Calculated properties

pseudomorphic Os on Pt(110) by RPBE (remark: the same calculation in r2SCAN+rVV10 missed its lab check on wetting; the program warned about an electronic state; includes a change of the substrate itself) → formation energy per atom of monolayer 2 relative to the unstrained bulk metal 0.14 eV
Au(110) substrate with a pseudomorphic Pt coating by RPBE (remark: the same calculation in r2SCAN+rVV10 missed its lab check on wetting; two layers have merged into one denser, buckled layer; includes a change of the substrate itself) → formation energy per atom of monolayer 2 relative to the unstrained bulk metal -0.01 eV
pseudomorphic Ir on V(110) by r2SCAN+rVV10 (remark: this method missed its lab check on wetting; the slab's magnetism may be an artefact) → formation energy per atom of monolayer 2 relative to the unstrained bulk metal 0.68 eV, formation energy per atom of monolayer 3 relative to the unstrained bulk metal 0.45 eV, energy per film atom to move the first monolayer from on top of the substrate to just below its top layer 0.35 eV
pseudomorphic Co on Ag(110) by RPBE (remark: the same calculation in r2SCAN+rVV10 missed its lab check on wetting; two layers have merged into one denser, buckled layer) → formation energy per atom of monolayer 2 relative to the unstrained bulk metal 0.60 eV, formation energy per atom of monolayer 3 relative to the unstrained bulk metal -0.07 eV